Q: What does PBE give for barium bismuth oxide (Ba2Bi2O5) [P2_1/m, no. 11]?
A: The net magnetization is 0.00 μ_B/atom.

Task: estimate the r2SCAN result for nickel gallium oxide (Ni2GaO4) [Fd-3m, no. 227].
Answer: volume per atom 9.8 Å³ per atom

Q: What does r2SCAN+U give for Ba2V3O9 [P21]?
A: The formation energy per atom is -2.85 eV per atom.

Q: What does HSE06 give for potassium bismuth telluride (KBiTe2) [I4/mcm, no. 140]?
A: The computed electronic band gap is 0.58 eV.

Q: What does r2SCAN give for Cs2Al2Sb2O7 [P-3m1, no. 164]?
A: The formation energy per atom is -2.33 eV per atom.

Task: estimate the PBE result for rock-salt TiN [Fm-3m].
Answer: formation energy per atom -1.71 eV per atom
In experiments on it, the formation enthalpy is -337.6 kJ/mol (osbornite, 298 K).

Q: What does r2SCAN+U give for barium calcium iron oxide (BaCaFe4O8) [P-31m, no. 162]?
A: The formation energy per atom is -2.19 eV per atom.

Q: What does r2SCAN+rVV10 give for SiP2 [Cmm2, no. 35]?
A: The formation energy per atom is -0.04 eV per atom.